Simulation summary

DD-r2SCANH+SOC predicts that a neutral S vacancy defect in AlGaSSe (No. 156) (simulation box of 36 atoms) has a calculated widest gap near the Fermi level of 1.744 eV and a calculated gap between filled and empty levels of 1.744 eV.
r2SCAN-L gives Nb2ReSe8W (No. 8) (remark: doubtful: the average over energy may be far from the value at the Fermi level itself, and can even change the other way) a density of states within about 0.4 eV of the Fermi level of 0.355 states/eV per atom.